Calculated properties

| compound | space group | case | method | remark | E_f [eV/atom] |
|---|---|---|---|---|---|
| CaRuN2 | R3m | - | rev-vdW-DF2 | - | -0.15 |
| PbTi2SnO6 | P4/mmm | - | PBEsol | - | -2.30 |
| InBiSTe2 | - | sheet | PET-OMat-S (machine-learned potential) | - | -0.25 |
| AuGaTe2 | R3m | - | PBE | - | -0.19 |
| HfNiSi | F-43m | - | MACE-MPA-0 (machine-learned potential) | - | -0.77 |
| AgIn4 | Ccce | - | PBE | - | 0.01 |
| Ba3CrTaO7 | I4mm | - | PBE+U | - | -3.14 |
| PtCu4 | Immm | - | r2SCAN | doubtful: it includes the strain energy of another functional's geometry | -0.08 |
| Mn3Ir3Sn2 | P4mm | - | r2SCAN | doubtful: it includes the strain energy of another functional's geometry | -0.09 |
| Li3LaPAs | P3m1 | - | AM05 | - | -1.01 |
| Sn3SiGe4 | P-43m | - | PBE | doubtful: it includes the strain energy of another functional's geometry | 0.07 |
| GaAlN2 | P2/m | - | PBE | doubtful: it includes the strain energy of another functional's geometry | -0.13 |
| Sr2ZrHfO6 | Amm2 | - | PBEsol | - | -3.42 |
| Ba2ZrTiTe6 | P-3m1 | - | PBEsol | - | -1.13 |
| GaAl3As4 | Cm | Cm order with 46% unlike pairs | PET-OMAD-S (machine-learned potential) | - | -0.40 |
| Ir2NiAgAl4 | Cmmm | - | PBE | doubtful: it includes the strain energy of another functional's geometry | -0.59 |
| GaAlO3 | Cm | - | PBE | - | -2.39 |
| CaFeZn | Pmc2_1 | - | PBE | - | 0.09 |
| Fe6AuSn4 | R-3m | - | PBEsol | - | 0.11 |
| Hg4S2SeTe | P3m1 | - | MACE-MPA-0 (machine-learned potential) | - | -0.15 |
| In8Se7S | Cm | - | MACE-MPA-0+D3(BJ) (machine-learned potential) | - | -0.51 |
| NbW2MoS8 | P3m1 | - | r2SCAN+rVV10 | doubtful: it includes the strain energy of another functional's geometry | -1.05 |
| SnCdO2 | P4mm | - | LDA | - | -1.06 |
| ZrTi3NbN5 | I4mm | - | RPBE | doubtful: it includes the strain energy of another functional's geometry | -1.58 |
| LaYSc2O6 | R32 | - | vdW-DF-C09 | doubtful: it includes the strain energy of another functional's geometry | -3.92 |
| Y2Sc2AlN5 | I4/mmm | - | PET-OMAD-S (machine-learned potential) | - | -1.73 |
| AgCo2 | P-3m1 | - | vdW-DF-cx | - | 0.31 |
| Sr2CP2Cl2 | C2/m | - | LDA | - | -1.30 |
| Ta4Pb4C5Ge3 | P3m1 | - | rev-vdW-DF2 | - | 0.82 |
| Sc2O2Se | I4/mmm | - | PW91 | doubtful: it includes the strain energy of another functional's geometry | -2.93 |
| Sb2IrCoO6 | P4mm | - | rev-vdW-DF2 | - | -0.90 |
| Sc5In2N7 | R-3m | - | PBE | - | -1.27 |